DFT results

- Mn₂In₃Pb₂ (Pnma): GGA-PBE formation energy 0.22 eV atom⁻¹
- MgCrPBr (Pmm2): LDA (VWN) DOS within ~0.2 eV of E_F 0.405 states/eV per atom, average v_F 2.786 10⁵ m/s, degree of spin polarisation around E_F 99.95 %, maximum spin magnetic moment on a single atom 3.324 μB